ZnSO4 (Pmn2_1) | r2SCAN | formation energy: -1.54 eV per atom [experimental value: ZnSO4 (Pnma): formation enthalpy = -981.8 kJ/mol (298 K)]
Pb4La3BiO14 (C2) | r2SCAN | mean Bader charge (Pb): 2.14 e | mean Bader charge (La): 2.20 e | mean Bader charge (Bi): 1.96 e | mean Bader charge (O): -1.22 e